Task: estimate the r2SCAN+rVV10 result for substitutional molybdenum on the cadmium site (Mo_Cd) in stannite Cu2CdGeTe4 (substituted fraction x = 1/5) (remark: doubtful).
Answer: substitutional energy 2.4 eV

Task: estimate the r2SCAN+D3(BJ) result for substitutional tellurium on the sulfur site (Te_S) (site 3 of 5) in ZrSn3S5Se3 in P3m1, No. 156 (substituted fraction x = 1/15).
Answer: substitutional energy 1.3 eV

Task: estimate the BEEF-vdW result for a (001) slab of YCu4 in I4/mmm, No. 139 (thickness t = 8.9 Å) (remark: doubtful: it includes the strain energy of another functional's geometry).
Answer: surface formation energy 1.2 J m-2

Q: What does LDA give for Ta2Mo2SSe6I in Pm, No. 6 (closely spaced impurity pair) (remark: doubtful: the average over energy may be far from the value at the Fermi level itself, and can even change the other way)?
A: The DOS near EF (about ±0.4 eV) is 0.374 states/eV per atom.